rhombohedral graphite (C) in R-3m, Li substituting for C, 1 in 64 | B1WC (remark: doubtful: the cell's symmetry or starting geometry may have kept it from a lower structure) | total magnetic moment per cell: 3 Bohr magnetons | maximum spin magnetic moment on a single atom: 0.454 Bohr magnetons
HfZr2Ga2 in P4/mbm | DFT (PBEsol) | average volume per atom: 19.1 Å3/atom
lanthanum telluride La₂Te₅ in P2₁/m, #11, P(Te) defect (site 5 of 5), 1 in 20 | r²SCAN+D3(BJ) | DOS within ~0.4 eV of EF: 0.208 states/eV per atom
TaW2SnS8, sheet | optPBE-vdW | E_vac − EF: 5.97 eV
TaV5CrGa in Pmm2 | r2SCAN meta-GGA | crystal density: 8.413 g/cc | mean NN distance: 2.404 Å | a-axis length: 4.767 Å | cell length b: 4.767 Å | c-axis length: 4.842 Å | average distance between V and its 14 nearest neighbours: 2.784 Å
LaAu₂ZnGa₂ intermetallic in P3̄m1, #164, (112̄0)-oriented surface, 8.8 Å film | PET-MAD-S 1.6 (machine-learned potential) | surface energy: 1.01 J m-2
mercury zinc telluride HgZn₂Te₃ in Cc, #9, Cu(Zn) defect (site 2 of 2), 1 in 12 | r²SCAN+SOC (remark: doubtful: it includes the strain energy of another functional's geometry) | substitutional energy: 1.15 eV
titanium ruthenium antimonide Ti₅Ru₆Sb in Immm, #71 | DFT (PBEsol) (remark: doubtful: the average over energy may be far from the value at the Fermi level itself, and can even change the other way) | DOS within ~0.4 eV of EF: 0.580 states/eV per atom
Li4BaAs2 in R-3m, (10-11) surface, 11.4 Å film | HSE06 hybrid DFT | calculated smallest direct gap: 1.808 eV
Ga₂Ge₂O₇ in C2/c, #15 | DFT (PBEsol) (remark: doubtful) | orientationally averaged effective hole mass (harmonic average): 7.397 m_0
calcium cobalt copper nitride Ca₂CoCuN₂ in Pmmm, #47, Ir(Co) defect, 1 in 4 | HSE06 hybrid DFT | substitutional energy: 0.67 eV
tungsten ruthenium silicide WRu₃Si₂ in P4/mmm, #123 | DFT-LDA (remark: doubtful: it includes the strain energy of another functional's geometry) | formation enthalpy: -0.47 eV/atom